Calculated properties

MACE-MPA-0 (machine-learned potential) gives PbCd3S4 [Cm] (+2% biaxial strain in the (100) plane) a lowest zone-center optical phonon frequency (negative if imaginary) of 24.23 1/cm.